Computed values

Within r2SCAN+rVV10 on rev-vdW-DF2 geometries, an ordered monolayer of the carboxylic acid C13H26O2 (R-COOH → RCOO* + H*, R = dodecyl, H* on a surface anion) on bare RuO2(110) (3.4 molecules per nm², 2 per cell) (remark: not checked against measurements; r2SCAN+rVV10's magnetism here may be an artefact) is found to have a work function of the surface without the monolayer of 5.61 eV. An ordered monolayer of the sulfonic acid C12H26O3S (R-SO3H → RSO3* + ½ H2, R = dodecyl) on bare Pt(111) substrate (2-molecule cell, 4.28 molecules/nm²) was studied in BEEF-vdW on rev-vdW-DF2 geometries (remark: not checked against measurements), where its work function of the surface without the monolayer equals 5.92 eV. Within optB88-vdW on rev-vdW-DF2 geometries, an ordered monolayer of the thiol C7H8S (R-SH → RS* + ½ H2, R = benzyl) on bare (110) surface of NiAl (2-molecule cell, 3.46 molecules/nm²) (remark: not checked against measurements; noisy by about 0.05 eV) is found to have a work function of the surface without the monolayer of 4.88 eV. An ordered monolayer of the sulfonic acid C18H38O3S (R-SO3H → RSO3* + ½ H2, R = octadecyl) on bare Al(111) (4.15 molecules per nm², 2 per cell) was studied in rev-vdW-DF2 (remark: not checked against measurements), where its work function of the surface without the monolayer equals 4.25 eV. An ordered monolayer of the thiol C11H24S (R-SH → RS* + ½ H2, R = undecyl) on bare Ir(111) (5.24 molecules per nm², 1 per cell) was studied in BEEF-vdW on rev-vdW-DF2 geometries (remark: not checked against measurements), where its work function of the surface without the monolayer equals 5.72 eV. An ordered monolayer of the carboxylic acid C7HF5O2 (R-COOH → RCOO* + ½ H2, R = pentafluorophenyl) on bare Ta(110) substrate (2-molecule cell, 3.72 molecules/nm²) was studied in rev-vdW-DF2 (remark: not checked against measurements), where its work function of the surface without the monolayer equals 4.99 eV. Within optB88-vdW on rev-vdW-DF2 geometries, an ordered monolayer of C6H6O (R-OH → RO* + ½ H2, R = phenyl) on bare Au(111) substrate (2-molecule cell, 3.92 molecules/nm²) (remark: not checked against measurements; noisy by about 0.05 eV; without the herringbone reconstruction) is found to have a work function of the surface without the monolayer of 5.50 eV. Within optB88-vdW on rev-vdW-DF2 geometries, an ordered monolayer of the carboxylic acid C5H10O2 (R-COOH → RCOO* + ½ H2, R = butyl) on bare Ni(111) substrate (2-molecule cell, 5.5 molecules/nm²) (remark: not checked against measurements; noisy by about 0.05 eV) is found to have a work function of the surface without the monolayer of 5.38 eV. Within optB88-vdW on rev-vdW-DF2 geometries, an ordered monolayer of the carboxylic acid C12H22O2 (R-COOH → RCOO* + ½ H2, R = undec-10-enyl) on bare Ru(0001) substrate (1-molecule cell, 3.97 molecules/nm²) (remark: not checked against measurements; noisy by about 0.05 eV) is found to have a work function of the surface without the monolayer of 5.32 eV. An ordered monolayer of the carboxylic acid C7H5F9O2 (R-COOH → RCOO* + ½ H2, R = 1H,1H,2H,2H-perfluorohexyl) on bare W(110) substrate (1-molecule cell, 3.54 molecules/nm²) was studied in r2SCAN+rVV10 on rev-vdW-DF2 geometries (remark: not checked against measurements), where its work function of the surface without the monolayer equals 5.02 eV. Within optB88-vdW on rev-vdW-DF2 geometries, an ordered monolayer of the phosphonic acid C10H6F17O3P (R-PO(OH)2 → RPO3H* + ½ H2, R = 1H,1H,2H,2H-perfluorodecyl) on bare Cu(110) (3.72 molecules per nm², 2 per cell) (remark: not checked against measurements; noisy by about 0.05 eV) is found to have a work function of the surface without the monolayer of 4.77 eV. Within BEEF-vdW on rev-vdW-DF2 geometries, an ordered monolayer of the amine C4H11N (R-NH2 → RNH2*, R = butyl) on bare tetragonal W2N(001), of the β-Mo2N type (5.46 molecules per nm², 1 per cell) (remark: not checked against measurements) is found to have a work function of the surface without the monolayer of 4.18 eV.